Relaxed structures from a DFT study of these cases:
- tetrakis(dimethylamido)hafnium adsorbed on a full inhibitor layer of butanethiol (bound by BuSH + OH* → C4H9S* + H2O; 3.8 per nm²) on a disordered RuO2 layer on Ru(0001), with 3.8 OH per nm² (a model of ruthenium's native oxide)
- the reaction Hf(NMe2)4 → C8H23HfN4* + H* (by C-H scission; Hf(NMe2)4 = tetrakis(dimethylamido)hafnium) at a full inhibitor layer of butanethiol (bound by BuSH + OH* → C4H9S* + H2O; 3.8 per nm²) on a disordered RuO2 layer on Ru(0001), with 3.8 OH per nm² (a model of ruthenium's native oxide)
- the reaction [C4H9S]* + Hf(NMe2)4 → NMe2* + [C4H9S]Hf(NMe2)3 (Hf(NMe2)4 = tetrakis(dimethylamido)hafnium) at a full inhibitor layer of butanethiol (bound by BuSH + OH* → C4H9S* + H2O; 3.8 per nm²) on a disordered RuO2 layer on Ru(0001), with 3.8 OH per nm² (a model of ruthenium's native oxide)
- tetrakis(dimethylamido)hafnium adsorbed on a full inhibitor layer of butanethiol (bound by BuSH + OH* → C4H9S* + H2O; 3.8 per nm²), less one molecule per cell, on a disordered RuO2 layer on Ru(0001), with 3.8 OH per nm² (a model of ruthenium's native oxide)
- the reaction [C4H9S]* + Hf(NMe2)4 → NMe2* + [C4H9S]Hf(NMe2)3 (Hf(NMe2)4 = tetrakis(dimethylamido)hafnium) at a full inhibitor layer of butanethiol (bound by BuSH + OH* → C4H9S* + H2O; 3.8 per nm²), less one molecule per cell, on a disordered RuO2 layer on Ru(0001), with 3.8 OH per nm² (a model of ruthenium's native oxide)
- the reaction O-H* + Hf(NMe2)4 → O-Hf(NMe2)3* + HNMe2 (Hf(NMe2)4 = tetrakis(dimethylamido)hafnium) at a full inhibitor layer of butanethiol (bound by BuSH + OH* → C4H9S* + H2O; 3.8 per nm²), less one molecule per cell, on a disordered RuO2 layer on Ru(0001), with 3.8 OH per nm² (a model of ruthenium's native oxide)
- the reaction Hf(NMe2)4 → C8H23HfN4* + H* (by C-H scission; Hf(NMe2)4 = tetrakis(dimethylamido)hafnium) at a full inhibitor layer of butanethiol (bound by BuSH + OH* → C4H9S* + H2O; 3.8 per nm²), less one molecule per cell, on a disordered RuO2 layer on Ru(0001), with 3.8 OH per nm² (a model of ruthenium's native oxide)

They can include metastable forms and reference structures, such as a clean host or a free molecule. Learned potentials proposed many of the starting structures, and made any amorphous part.

A slab (C32H78HfN4O29Ru91S6, net moment 1.9 μB), relaxed in r2SCAN+rVV10 with the first 25 atoms held:
241
Lattice="13.485 0 0 -6.7425 11.6784 0 0 0 32.5" pbc="T T F"
Ru 1.348 0.779 6
Ru 4.045 0.779 6
Ru 6.742 0.779 6
Ru 9.439 0.779 6
Ru 12.136 0.779 6
Ru 0 3.114 6
Ru 2.697 3.114 6
Ru 5.394 3.114 6
Ru 8.091 3.114 6
Ru 10.788 3.114 6
Ru -1.349 5.45 6
Ru 1.348 5.45 6
Ru 4.045 5.45 6
Ru 6.742 5.45 6
Ru 9.439 5.45 6
Ru -2.697 7.786 6
Ru 0 7.786 6
Ru 2.697 7.786 6
Ru 5.394 7.786 6
Ru 8.091 7.786 6
Ru -4.046 10.121 6
Ru -1.349 10.121 6
Ru 1.348 10.121 6
Ru 4.045 10.121 6
Ru 6.742 10.121 6
Ru 5.386 1.573 8.046
Ru 1.34 3.903 8.033
Ru 4.029 3.901 8.041
Ru 6.742 3.864 8.045
Ru 9.422 3.854 8.042
Ru -2.673 6.225 8.015
Ru -0.014 6.245 8.04
Ru 5.393 6.234 8.049
Ru 8.089 6.252 8.024
Ru -4.044 8.561 8.037
Ru -1.348 8.569 8.041
Ru 1.349 8.571 8.034
Ru 6.74 8.555 8.017
Ru -5.372 10.924 8.047
Ru -2.709 10.911 8.048
Ru 0.013 1.543 8.055
Ru 8.094 1.535 8.084
Ru 2.69 1.562 8.088
Ru 10.781 1.551 8.08
Ru -1.373 3.896 8.053
Ru 2.717 6.236 8.051
Ru 4.071 8.592 8.085
Ru -0.011 10.895 8.061
Ru 2.699 10.889 8.085
Ru 5.378 10.909 8.053
Ru 6.776 5.414 10.049
Ru 9.423 5.42 10
Ru 6.806 10.16 10.016
Ru 6.695 0.745 10.147
Ru 12.163 0.841 10.146
Ru 5.39 3.118 10.114
Ru 10.716 3.055 10.122
Ru -0.024 3.162 10.059
Ru 1.342 5.52 10.057
Ru 4.068 5.472 10.129
Ru -2.703 7.731 10.067
Ru -0.02 7.794 10.107
Ru 2.745 7.795 10.111
Ru 8.151 7.806 10.123
Ru 1.234 10.022 10.141
Ru -3.984 10.088 10.107
Ru -1.334 10.101 10.136
Ru 1.331 0.812 10.186
Ru 9.447 0.796 10.188
Ru 4.043 0.866 10.213
Ru 8.086 3.016 10.166
Ru 2.588 3.135 10.16
Ru -1.304 5.492 10.191
Ru 5.412 7.718 10.186
Ru 4.222 10.091 10.282
O 2.54 10.725 11.427
O -0.805 4.187 11.664
O -2.74 9.786 11.849
O 9.362 5.201 11.884
O 6.834 5.249 11.962
O 6.586 0.339 12.072
O 12.102 1.18 12.08
O 2.158 3.316 12.118
O 1.205 5.862 12.063
O 2.89 7.966 12.081
O 4.159 1.41 12.206
O 7.945 2.703 12.168
O 5.518 7.567 12.19
O 8.393 7.66 12.18
Ru 6.822 8.984 12.221
O 5.089 10.042 12.165
O 1.361 0.974 12.251
O 4.004 5.437 12.25
Ru 4.042 3.449 12.359
Ru 6.563 11.407 12.403
Ru -3.837 11.512 12.403
Ru 6.134 2.125 12.565
Ru -0.293 7.273 12.615
Ru -3.03 7.915 12.609
Ru -2.3 5.346 12.664
Ru 1.589 9.289 12.675
Ru -0.899 10.288 12.832
O 10.63 3.424 12.894
O -5.352 10.262 12.91
Ru 0.677 4.253 13.145
Ru 8.148 5.888 13.226
Ru 5.657 6.023 13.346
Ru 2.641 6.448 13.422
O 9.923 1.095 13.527
O 5.461 3.879 13.531
O -1.446 8.484 13.566
O -0.681 5.625 13.717
O -3.466 6.428 13.824
Ru 11.622 1.978 13.882
Ru 8.999 2.698 13.913
O 1.177 7.718 13.858
O 0.602 10.305 13.893
O -0.268 2.915 13.972
O 8.235 4.351 14.258
H 3.802 10.75 14.255
S -2.561 11.271 14.336
O 7.047 6.723 14.517
H -3.583 9.094 14.604
S 12.678 0.015 14.681
S 7.073 1.592 14.748
S 2.091 4.708 14.905
S 4.293 7.16 14.861
H 4.934 9.563 14.92
C 4.557 10.579 15.028
H -2.347 4.874 15.18
C -3.326 9.916 15.284
H 0.082 5.762 15.636
H -4.275 10.323 15.646
H 6.62 3.727 15.709
S 10.436 2.68 15.84
H 1.95 10.899 15.757
H 5.27 2.601 15.918
C 6.356 2.706 15.99
H -1.505 9.047 16.03
C 10.926 4.411 16.138
C 0.871 5.23 16.169
H 2.48 9.293 16.18
H 2.085 0.81 16.257
H 5.617 5.955 16.387
C -2.449 9.437 16.427
C 3.983 10.826 16.418
H 1.153 2.282 16.533
H 0.463 4.278 16.524
H 8.935 5.185 16.465
C 4.6 6.346 16.478
C 2.539 10.344 16.492
H 3.919 5.507 16.615
H 10.748 0.216 16.653
H -1.619 4.338 16.689
H -3.238 6.283 16.823
C 9.925 5.238 16.929
H -2.968 8.587 16.889
H 0.497 0.728 17.038
C 1.422 1.312 16.98
H 1.773 7.006 16.952
H -1.446 11.218 17.088
H 4.603 10.333 17.178
C 1.379 6.057 17.329
H 7.949 2.256 17.372
C 6.858 2.37 17.386
H 5.242 8.17 17.39
C -2.184 10.508 17.481
H 3.996 1.807 17.607
C 4.527 7.368 17.6
H 3.541 7.84 17.624
H 7.551 10.109 17.59
H 6.448 1.407 17.712
H -3.101 11.082 17.666
H 3.024 3.264 17.836
H -0.542 6.901 17.817
H 2.192 5.545 17.853
H 0.895 10.179 17.89
C 1.93 10.524 17.871
H 7.014 4.381 18.096
H -4.658 9.005 18.131
C 3.222 2.259 18.247
H 1.931 11.579 18.161
N 2.028 1.456 18.286
H 5.411 3.706 18.255
C 0.249 6.331 18.32
C 6.474 3.469 18.37
C 9.859 4.886 18.409
H 7.135 8.609 18.431
C 7.854 9.441 18.404
H 11.666 2.43 18.471
H 9.398 3.9 18.539
H -0.203 5.378 18.619
H -0.868 9.216 18.626
H 2.488 9.974 18.636
H -2.606 4.794 18.798
H 8.12 6.129 18.807
C -1.694 9.909 18.791
H 5.846 6.363 18.975
C 4.829 6.77 18.97
H -0.271 3.004 19.125
H 10.763 0.306 19.232
H 3.642 2.383 19.249
H 4.162 5.92 19.158
C 9.115 5.939 19.216
H -3.828 6.888 19.191
H 1.186 8.031 19.285
H -2.497 9.351 19.282
C -1.182 2.446 19.369
H -1.345 10.677 19.486
C 0.734 7.074 19.556
N -5.581 10.143 19.669
Hf 1.083 0.506 19.822
N 12.627 1.106 19.815
C 6.766 3.099 19.816
H 5.326 8.666 19.9
H 7.824 2.864 19.958
C 11.429 0.349 20.105
H 6.191 2.218 20.114
H -1.725 3.012 20.142
H 1.489 6.489 20.088
C 4.676 7.805 20.078
H 3.648 8.173 20.127
H -0.084 7.277 20.25
H 8.998 5.648 20.263
H 4.937 11.003 20.389
H 6.509 3.913 20.498
H -4.255 8.793 20.637
H 3.61 0.067 20.744
H 7.515 8.42 20.835
C -5.25 9.249 20.76
H 10.855 0.8 20.929
H 4.93 7.39 21.055
C 3.322 0.623 21.649
N 1.944 1.065 21.562
H 4.023 1.466 21.746
H -5.256 9.785 21.712
H -3.253 11.628 22.503
H 0.476 2.106 22.618
C 1.514 1.792 22.732
H 2.127 2.691 22.898
H 1.588 1.179 23.642

A slab (C32H78HfN4O29Ru91S6, net moment 1.1 μB), relaxed in r2SCAN+rVV10 with the first 25 atoms held:
241
Lattice="13.485 0 0 -6.7425 11.6784 0 0 0 32.5" pbc="T T F"
Ru 1.348 0.779 6
Ru 4.045 0.779 6
Ru 6.742 0.779 6
Ru 9.439 0.779 6
Ru 12.136 0.779 6
Ru 0 3.114 6
Ru 2.697 3.114 6
Ru 5.394 3.114 6
Ru 8.091 3.114 6
Ru 10.788 3.114 6
Ru -1.349 5.45 6
Ru 1.348 5.45 6
Ru 4.045 5.45 6
Ru 6.742 5.45 6
Ru 9.439 5.45 6
Ru -2.697 7.786 6
Ru 0 7.786 6
Ru 2.697 7.786 6
Ru 5.394 7.786 6
Ru 8.091 7.786 6
Ru -4.046 10.121 6
Ru -1.349 10.121 6
Ru 1.348 10.121 6
Ru 4.045 10.121 6
Ru 6.742 10.121 6
Ru 5.393 1.576 8.049
Ru 1.337 3.902 8.029
Ru 4.032 3.895 8.029
Ru 9.42 3.856 8.042
Ru -2.678 6.226 8.016
Ru -0.015 6.244 8.042
Ru 2.708 6.24 8.037
Ru 8.079 6.249 8.039
Ru -4.043 8.556 8.029
Ru -1.342 8.571 8.047
Ru 1.344 8.574 8.035
Ru 6.743 8.559 8.009
Ru -2.703 10.906 8.05
Ru 5.378 10.909 8.049
Ru 0.014 1.544 8.052
Ru 8.094 1.538 8.091
Ru 2.692 1.56 8.084
Ru 10.779 1.552 8.082
Ru -1.375 3.897 8.052
Ru 6.741 3.876 8.055
Ru 5.406 6.232 8.051
Ru 4.07 8.594 8.081
Ru -5.377 10.918 8.051
Ru -0.011 10.894 8.063
Ru 2.696 10.892 8.09
Ru -0.028 3.166 10.05
Ru 9.42 5.42 10.002
Ru 6.794 10.161 10.023
Ru 12.169 0.842 10.138
Ru 5.376 3.121 10.119
Ru 10.719 3.061 10.122
Ru 6.766 5.437 10.1
Ru 1.348 5.516 10.057
Ru 4.062 5.461 10.081
Ru -2.692 7.747 10.064
Ru -0.014 7.785 10.122
Ru 2.749 7.793 10.098
Ru 8.167 7.809 10.127
Ru -4.025 10.113 10.081
Ru 6.713 0.75 10.164
Ru 1.341 0.788 10.175
Ru 4.046 0.846 10.199
Ru 9.45 0.803 10.193
Ru 8.082 3.032 10.172
Ru 2.596 3.132 10.152
Ru -1.302 5.476 10.187
Ru 5.405 7.722 10.175
Ru 1.235 10.018 10.152
Ru -1.35 10.082 10.156
Ru 4.222 10.094 10.276
O 2.558 10.721 11.424
O -0.764 4.195 11.676
O 9.417 5.223 11.879
O -2.537 9.824 11.912
O 6.671 0.316 12.086
O 12.144 1.192 12.067
O 2.128 3.255 12.098
O 6.799 5.406 12.077
O 1.282 5.83 12.095
O 2.965 7.943 12.057
O 1.387 0.92 12.247
O 4.187 1.323 12.192
O 7.934 2.775 12.171
O 3.949 5.334 12.157
O 5.446 7.604 12.154
O 8.479 7.695 12.165
Ru 6.826 8.957 12.228
O 5.091 10.045 12.171
Ru 4.016 3.329 12.367
Ru -3.824 11.44 12.387
Ru 6.572 11.397 12.402
Ru 6.154 2.098 12.551
Ru -0.187 7.245 12.648
Ru -2.925 7.944 12.614
Ru -2.235 5.362 12.668
Ru 1.691 9.264 12.676
O 10.661 3.447 12.885
O -5.355 10.234 12.927
Ru -0.757 10.26 12.861
Ru 0.692 4.22 13.154
Ru 8.257 5.925 13.251
Ru 5.391 6.073 13.304
O 9.931 1.12 13.434
Ru 2.8 6.405 13.399
O 5.422 3.811 13.498
O -1.335 8.466 13.593
O -0.628 5.613 13.748
O -3.378 6.466 13.834
Ru 11.623 1.977 13.859
Ru 9.013 2.716 13.896
O 1.31 7.681 13.856
O 0.737 10.246 13.946
O -0.259 2.9 13.991
O 8.292 4.397 14.293
O 6.986 6.79 14.299
S -2.481 11.245 14.32
H 3.743 10.865 14.353
H -3.591 9.118 14.605
S 12.68 0.026 14.675
S 7.13 1.553 14.701
S 2.274 4.581 14.782
H 4.887 9.59 14.799
S 4.266 7.207 14.96
C 4.555 10.598 15.036
H -2.751 4.947 15.264
C -3.252 9.909 15.287
H -0.074 6.36 15.676
H -4.161 10.365 15.688
H 1.432 1.601 15.771
S 10.44 2.622 15.807
H 6.63 3.584 15.872
H 5.343 2.369 16.037
H -1.56 8.77 15.962
C 6.426 2.528 16.062
H 7.214 9.714 16.067
H 2.043 10.99 16.056
C 10.878 4.354 16.162
H 4.236 5.176 16.293
H 8.207 8.254 16.263
H 2.497 9.319 16.266
H -1.54 4.347 16.395
C 1.417 4.986 16.355
H 5.738 6.101 16.381
C 4.645 6.18 16.428
H 1.308 7.151 16.398
C -2.388 9.338 16.397
H 0.74 4.136 16.47
C 0.643 6.286 16.493
C 4.124 10.723 16.493
H 2.637 0.673 16.67
H 6.518 8.234 16.737
C 7.417 8.866 16.725
C 2.662 10.327 16.669
H 10.99 0.078 16.837
C 1.868 1.446 16.77
H -0.612 2.295 16.89
H -3.022 8.625 16.939
H -1.028 10.923 16.903
H 9.003 4.933 17.043
H 2.388 2.377 17.051
H 2.187 4.889 17.127
H 4.776 10.109 17.128
H 8.129 2.064 17.293
C 10.066 4.923 17.315
C 7.036 2.044 17.373
H -3.12 5.975 17.419
C -1.854 10.379 17.376
H 6.761 0.998 17.54
H -2.632 11.12 17.593
N 0.866 1.066 17.743
C 4.209 6.826 17.734
H 3.14 7.055 17.71
C -0.105 6.325 17.83
H -0.883 7.089 17.764
C -0.177 2.058 17.871
H 4.726 7.785 17.856
H -0.632 5.377 17.97
N 7.774 9.31 18.055
C 2.222 10.394 18.121
H 1.157 10.19 18.224
H 0.201 2.999 18.307
H 6.936 3.917 18.41
H 12.502 1.692 18.51
H 8.974 7.618 18.505
H -0.629 9.003 18.519
H 2.412 11.388 18.539
H 5.505 2.922 18.606
C 6.6 2.885 18.564
H 9.859 3.192 18.575
C 10.271 4.205 18.644
H 2.766 9.671 18.737
C -1.405 9.751 18.685
H -2.141 4.077 18.825
H 3.913 5.006 18.843
H 5.561 5.585 18.849
C 4.52 5.917 18.92
C 8.113 8.18 18.896
H 7.275 7.468 18.977
H 1.271 7.555 18.97
Hf -5.644 11.146 18.962
H 3.344 1.555 19.061
C 0.763 6.591 19.052
H 1.527 5.821 19.182
H -2.248 9.26 19.178
H -1.002 10.494 19.375
H 5.2 9.525 19.648
H 8.578 5.115 19.655
C 9.646 4.949 19.816
H 4.666 0.697 19.863
H 8.242 2.347 19.876
C 7.15 2.352 19.88
H -3.371 5.928 19.947
H 8.367 8.498 19.915
C 3.61 0.992 19.959
H 0.162 6.61 19.964
H 6.82 1.325 20.053
N -4.002 11.528 20.132
C 4.297 6.586 20.269
H 3.29 7 20.35
H 4.216 10.821 20.342
N 6.291 11.195 20.269
H 5.004 7.404 20.417
C 5.177 10.293 20.424
H 6.823 2.956 20.729
H 3.551 1.685 20.816
H 9.759 4.396 20.75
H 12.088 1.206 21.126
H 0.375 1.254 21.122
H 4.434 5.877 21.088
C 12.995 0.593 21.24
H -2.677 10.397 21.347
H 5.186 9.79 21.405
C -3.695 10.815 21.353
H -4.392 9.987 21.509
H -3.77 11.473 22.233
H 13.007 0.213 22.272

A slab (C24H54O29Ru91S6, net moment 1.1 μB), relaxed in r2SCAN+rVV10 with the first 25 atoms held:
204
Lattice="13.485 0 0 -6.7425 11.6784 0 0 0 30" pbc="T T F"
Ru 1.348 0.779 6
Ru 4.045 0.779 6
Ru 6.742 0.779 6
Ru 9.439 0.779 6
Ru 12.136 0.779 6
Ru 0 3.114 6
Ru 2.697 3.114 6
Ru 5.394 3.114 6
Ru 8.091 3.114 6
Ru 10.788 3.114 6
Ru -1.349 5.45 6
Ru 1.348 5.45 6
Ru 4.045 5.45 6
Ru 6.742 5.45 6
Ru 9.439 5.45 6
Ru -2.697 7.786 6
Ru 0 7.786 6
Ru 2.697 7.786 6
Ru 5.394 7.786 6
Ru 8.091 7.786 6
Ru -4.046 10.121 6
Ru -1.349 10.121 6
Ru 1.348 10.121 6
Ru 4.045 10.121 6
Ru 6.742 10.121 6
Ru 5.395 1.575 8.047
Ru 1.337 3.901 8.029
Ru 4.032 3.894 8.028
Ru 9.419 3.856 8.043
Ru -2.678 6.227 8.016
Ru -0.015 6.244 8.042
Ru 2.708 6.239 8.037
Ru 5.407 6.231 8.049
Ru 8.08 6.249 8.037
Ru -4.043 8.555 8.027
Ru -1.341 8.572 8.049
Ru 1.344 8.574 8.036
Ru 6.742 8.559 8.009
Ru -5.378 10.918 8.05
Ru 0.013 1.544 8.053
Ru 8.093 1.538 8.092
Ru 2.692 1.561 8.084
Ru 10.78 1.552 8.082
Ru -1.375 3.897 8.051
Ru 6.743 3.875 8.055
Ru 4.069 8.594 8.08
Ru -2.702 10.905 8.051
Ru -0.011 10.894 8.064
Ru 2.696 10.892 8.091
Ru 5.378 10.911 8.05
Ru 9.422 5.421 10.002
Ru 6.793 10.167 10.023
Ru 12.169 0.843 10.145
Ru 5.379 3.117 10.117
Ru 10.722 3.064 10.117
Ru -0.032 3.169 10.051
Ru 6.769 5.437 10.097
Ru 1.348 5.515 10.057
Ru 4.063 5.46 10.079
Ru -2.69 7.751 10.066
Ru -0.015 7.784 10.124
Ru 2.75 7.791 10.097
Ru 8.168 7.809 10.125
Ru -4.03 10.115 10.074
Ru 1.341 0.787 10.175
Ru 4.047 0.847 10.196
Ru 6.715 0.751 10.168
Ru 9.449 0.801 10.189
Ru 8.086 3.03 10.176
Ru 2.596 3.133 10.155
Ru -1.303 5.466 10.184
Ru 5.405 7.72 10.169
Ru 1.237 10.017 10.157
Ru -1.351 10.078 10.162
Ru 4.22 10.093 10.278
O 2.561 10.726 11.428
O -0.743 4.201 11.69
O 9.432 5.224 11.879
O -2.512 9.837 11.925
O 6.68 0.308 12.09
O 12.132 1.191 12.079
O 2.135 3.258 12.103
O 6.814 5.407 12.07
O 1.286 5.839 12.095
O 5.451 7.6 12.143
O 2.964 7.941 12.058
O 1.383 0.924 12.241
O 4.195 1.318 12.186
O 7.957 2.764 12.182
O 3.953 5.329 12.153
O 8.487 7.703 12.16
Ru 6.826 8.958 12.224
O 5.089 10.041 12.178
Ru 4.026 3.322 12.361
Ru -3.829 11.439 12.371
Ru 6.565 11.398 12.402
Ru 6.171 2.092 12.546
Ru -2.916 7.955 12.618
Ru -2.222 5.371 12.669
Ru -0.182 7.258 12.658
Ru 1.701 9.27 12.688
O 10.678 3.454 12.91
O -5.357 10.238 12.913
Ru -0.745 10.26 12.88
Ru 0.713 4.237 13.167
Ru 8.267 5.936 13.247
Ru 5.401 6.07 13.291
Ru 2.802 6.402 13.397
O 9.949 1.132 13.502
O 5.442 3.811 13.472
O -1.331 8.47 13.614
O -0.613 5.629 13.755
O -3.371 6.473 13.832
Ru 11.652 1.988 13.882
Ru 9.031 2.738 13.92
O 1.318 7.684 13.864
O -0.236 2.913 13.994
O 0.751 10.25 13.963
O 8.292 4.411 14.292
O 6.995 6.797 14.294
S -2.52 11.255 14.32
H 3.781 10.87 14.384
H -3.586 9.102 14.623
S 12.721 0.04 14.696
S 7.128 1.58 14.716
S 2.309 4.568 14.801
S 4.281 7.259 14.9
H 4.915 9.619 14.915
C 4.584 10.639 15.091
H -2.379 4.897 15.199
C -3.316 9.932 15.289
H -4.259 10.373 15.627
H 6.492 3.658 15.714
H -0.065 6.265 15.728
S 10.477 2.67 15.836
H 5.253 2.402 15.899
C 6.325 2.611 15.973
H -1.59 8.923 16.071
H 2.04 10.979 16.099
C -2.497 4.389 16.151
H 1.331 7.111 16.345
C 1.484 4.956 16.402
H 4.27 5.355 16.42
H 5.787 6.267 16.361
C 4.697 6.359 16.437
H 2.578 9.354 16.44
C 0.685 6.244 16.518
C -2.475 9.441 16.454
C 4.137 10.851 16.531
H 0.838 4.084 16.555
H -1.507 4.309 16.608
H 9.032 5.156 16.596
H 10.948 0.233 16.792
C 2.699 10.398 16.754
H -1.296 11.165 16.946
C 10.029 5.152 17.05
H -3.079 8.693 16.985
H 2.281 4.903 17.149
H -3.118 6.196 17.051
H 4.819 10.328 17.213
C 6.859 2.28 17.357
H 7.946 2.418 17.372
C -2.061 10.543 17.424
H 6.678 1.224 17.588
H 4.748 8.167 17.58
H -2.916 11.201 17.62
C 4.308 7.168 17.664
H 3.225 7.313 17.691
H -0.808 7.099 17.797
C -0.005 6.361 17.883
H -0.497 5.412 18.121
H 6.441 4.209 18.184
C 2.28 10.57 18.206
H 5.12 3.07 18.343
C 6.211 3.164 18.414
H 1.236 10.295 18.36
H 9.554 3.628 18.496
C 9.963 4.644 18.484
H 2.397 11.612 18.519
H -0.707 9.291 18.562
C -1.534 9.981 18.736
H -2.506 4.565 18.888
H 5.851 6.331 18.901
H 1.35 7.739 18.864
H 2.893 9.956 18.873
H 8.11 5.647 18.989
C 4.775 6.524 18.964
C 0.909 6.753 19.035
H 4.298 5.544 19.082
H 1.727 6.041 19.169
H -2.316 9.428 19.264
C 9.129 5.555 19.374
H 9.558 6.56 19.409
H -1.174 10.77 19.4
C 6.665 2.829 19.827
H 7.75 2.908 19.918
H 0.359 6.798 19.978
H 6.384 1.808 20.095
H 4.987 8.365 20.085
C 4.487 7.398 20.178
H 3.417 7.588 20.283
H 9.066 5.18 20.397
H 6.22 3.504 20.562
H 4.837 6.928 21.098

A slab (C24H54O29Ru91S6, net moment 0.2 μB), relaxed in r2SCAN+rVV10 with the first 25 atoms held:
204
Lattice="13.485 0 0 -6.7425 11.6784 0 0 0 30" pbc="T T F"
Ru 1.348 0.779 6
Ru 4.045 0.779 6
Ru 6.742 0.779 6
Ru 9.439 0.779 6
Ru 12.136 0.779 6
Ru 0 3.114 6
Ru 2.697 3.114 6
Ru 5.394 3.114 6
Ru 8.091 3.114 6
Ru 10.788 3.114 6
Ru -1.349 5.45 6
Ru 1.348 5.45 6
Ru 4.045 5.45 6
Ru 6.742 5.45 6
Ru 9.439 5.45 6
Ru -2.697 7.786 6
Ru 0 7.786 6
Ru 2.697 7.786 6
Ru 5.394 7.786 6
Ru 8.091 7.786 6
Ru -4.046 10.121 6
Ru -1.349 10.121 6
Ru 1.348 10.121 6
Ru 4.045 10.121 6
Ru 6.742 10.121 6
Ru 0.021 1.551 8.043
Ru 5.388 1.574 8.048
Ru 1.335 3.903 8.033
Ru 4.021 3.904 8.042
Ru 6.738 3.87 8.032
Ru 9.425 3.854 8.034
Ru -2.68 6.23 8.006
Ru -0.014 6.251 8.031
Ru 8.085 6.254 8.027
Ru -4.044 8.56 8.045
Ru -1.351 8.568 8.04
Ru 1.347 8.566 8.034
Ru 6.742 8.555 8.021
Ru -5.371 10.923 8.042
Ru -2.709 10.917 8.045
Ru 5.373 10.901 8.045
Ru 8.116 1.516 8.09
Ru 10.762 1.542 8.105
Ru 2.696 1.563 8.08
Ru -1.379 3.888 8.059
Ru 2.718 6.24 8.053
Ru 5.393 6.238 8.054
Ru 4.069 8.59 8.089
Ru -0.011 10.902 8.053
Ru 2.703 10.897 8.096
Ru 6.771 5.419 10.048
Ru 9.422 5.432 9.998
Ru 1.331 5.52 10.045
Ru 6.807 10.154 10.009
Ru 6.708 0.751 10.145
Ru 12.188 0.838 10.088
Ru 8.074 3.045 10.122
Ru 5.387 3.127 10.1
Ru -0.026 3.156 10.06
Ru -1.306 5.467 10.139
Ru 4.067 5.47 10.132
Ru -2.697 7.728 10.076
Ru -0.035 7.794 10.112
Ru 2.751 7.791 10.122
Ru 8.15 7.806 10.133
Ru 1.227 10.012 10.122
Ru -3.959 10.073 10.116
Ru -1.321 10.123 10.113
Ru 1.355 0.805 10.168
Ru 4.055 0.862 10.198
Ru 2.578 3.135 10.161
Ru 10.708 3.085 10.157
Ru 5.408 7.723 10.203
Ru 4.23 10.087 10.276
Ru 9.51 0.845 10.416
O 2.524 10.618 11.421
O -0.748 4.283 11.672
O 9.348 5.277 11.878
O -2.85 9.757 11.876
O 12.34 1.275 11.975
O 6.813 5.269 11.966
O 1.117 5.894 12.049
O 6.591 0.344 12.05
O 7.842 2.869 12.074
O 2.126 3.335 12.116
O 2.875 7.914 12.113
O 5.118 10.066 12.142
O 1.434 0.921 12.248
O 4.15 1.4 12.198
O 5.516 7.581 12.22
O 8.374 7.648 12.205
Ru 6.839 8.983 12.222
O 4.014 5.433 12.256
O 10.635 3.415 12.423
Ru 4.008 3.461 12.356
Ru 6.621 11.397 12.417
Ru 6.097 2.138 12.513
Ru -3.783 11.48 12.474
Ru -2.296 5.398 12.638
Ru -3.076 7.911 12.639
O 9.853 1.129 12.686
Ru -0.385 7.303 12.654
Ru 1.532 9.23 12.652
Ru -0.951 10.297 12.808
O -5.351 10.239 13.013
Ru 0.667 4.325 13.184
Ru 8.113 5.853 13.254
Ru 5.66 6.028 13.362
Ru 2.544 6.362 13.375
O 5.445 3.822 13.533
Ru 11.481 2.013 13.564
Ru 9.082 2.701 13.601
O -1.513 8.53 13.615
O -0.73 5.647 13.774
O -3.487 6.412 13.847
O 0.582 10.302 13.843
O -0.371 2.981 13.921
O 1.108 7.695 13.864
H 3.379 11.15 14.224
O 8.37 4.325 14.279
H 4.414 9.723 14.383
S -2.473 11.389 14.354
S 7.265 1.531 14.539
S 12.407 0.076 14.56
O 7.029 6.634 14.59
S 4.215 7.148 14.83
C 4.192 10.702 14.805
S 2.122 4.638 14.923
H -3.145 9.184 15.07
H 10.669 4.859 15.377
S 10.363 2.476 15.558
C -2.999 10.144 15.567
H 5.45 2.398 15.769
C 6.53 2.425 15.941
H 6.858 3.466 15.913
H 0.096 5.416 15.919
H -2.315 7.3 15.97
H 2.354 9.071 15.985
H -3.964 10.48 15.954
H 1.727 10.699 15.98
C 10.745 4.141 16.192
H 4.778 5.273 16.224
H -0.94 10.071 16.183
C 1.118 5.323 16.29
H -0.642 7.699 16.319
C 3.848 10.604 16.287
C 4.445 6.294 16.434
H -1.699 4.101 16.527
H 1.486 6.332 16.482
C 2.442 10.043 16.487
H 6.268 7.413 16.603
C -1.93 10.069 16.656
C -1.626 7.56 16.776
H 4.59 9.976 16.791
H 3.902 11.594 16.753
H 3.482 6.243 16.943
H 8.768 4.396 16.986
H 6.764 0.629 17.098
C 6.89 1.709 17.236
H 0.839 3.423 17.235
C 9.802 4.501 17.334
C 5.473 7.062 17.263
H -1.992 10.974 17.27
H 7.95 1.865 17.463
C 1.218 4.414 17.506
H -1.57 6.705 17.452
C -2.048 8.818 17.524
H 9.936 5.566 17.554
H 4.992 7.945 17.698
H 2.273 4.278 17.774
H 6.605 5.36 17.895
H -3.072 8.717 17.901
C 2.073 9.911 17.957
H 1.049 9.548 18.078
H 4.972 1.995 18.158
C 6.027 2.163 18.407
H 9.855 2.628 18.402
C 6.089 6.205 18.365
H -1.408 8.951 18.403
H 6.136 3.243 18.548
H -0.608 5.034 18.465
H 0.817 7.085 18.487
H 2.736 9.213 18.478
H 2.144 10.876 18.467
C 10.022 3.691 18.606
C 0.454 4.949 18.718
H 11.071 3.776 18.91
H 4.338 5.046 18.941
H 6.865 6.79 18.868
C 0.966 6.293 19.222
C 5.086 5.701 19.394
H 2.034 6.244 19.449
H 8.067 4.055 19.473
H 0.518 4.207 19.519
H 6.243 0.352 19.576
C 6.381 1.43 19.694
C 9.121 4.15 19.744
H 4.557 6.536 19.862
H 7.426 1.6 19.964
H 9.302 5.201 19.985
H 0.446 6.595 20.134
H 5.578 5.133 20.187
H 5.761 1.759 20.53
H 9.286 3.565 20.651
